[DFT-PBE] CuO (P42/mmc), (101) surface, 5.1 Å film: surface energy γ = 0.45 J/m2
[MACE-MPA-0 (machine-learned potential)] LuNbO4 (P2/c), (001) surface, 10.4 Å film: surface energy γ = 0.91 J/m2